{"formula": "cubic H6 Mg2 Os1", "sg": "#225", "case": "+2% isotropic strain within the (111) plane", "xc": "HSE06@PBE", "theoretical smallest direct gap [eV]": 4.565}
{"formula": "orthorhombic O6 Si2 Ti1", "sg": "#21", "xc": "LDA", "theoretical smallest direct gap [eV]": 4.416}